Calculated properties

r²SCAN predicts that ZnScGaO₄ in Imma has an electrons per atom (filled shells, Ga 4p) of 0.7, a band centre from the valence band top (filled shells, Ga 4p) of -3.35 eV, an electrons per atom (filled shells, O 2p) of 5.1 and a band centre from the valence band top (filled shells, O 2p) of -2.09 eV. r2SCAN+rVV10 gives K7O2BrCl2 in I4/mmm an electrons per atom (filled shells, K 3p) of 6.0, a band centre from the valence band top (filled shells, K 3p) of -14.12 eV, an electrons per atom (filled shells, O 2p) of 5.4, a band centre from the valence band top (filled shells, O 2p) of -0.55 eV, an electrons per atom (filled shells, Br 4p) of 5.7 and a band centre from the valence band top (filled shells, Br 4p) of -4.15 eV. r2SCAN+rVV10 gives C₈H₁₄N₂O₇S₂ in P2/c an electrons per atom (filled shells, C 2p) of 2.5, a band centre from the valence band top (filled shells, C 2p) of -5.70 eV, an electrons per atom (filled shells, H 1s) of 0.5, a band centre from the valence band top (filled shells, H 1s) of -5.85 eV, an electrons per atom (filled shells, O 2p) of 4.5 and a band centre from the valence band top (filled shells, O 2p) of -4.55 eV. r²SCAN predicts that SrCo₂GeAs in I4mm has an electrons per atom (filled shells, As 4s) of 1.7, a band centre from the Fermi level (filled shells, As 4s) of -11.90 eV, an electrons per atom (filled shells, As 4p) of 4.0 and a band centre from the Fermi level (filled shells, As 4p) of -4.10 eV.